Calculated properties

When C16H13NO5S2Se (P21) is calculated with r2SCAN+rVV10, the convex hull distance ΔE_hull is 249 meV per atom, the E_coh is 5.00 eV atom⁻¹ and the ρ is 1.90 g/cm3.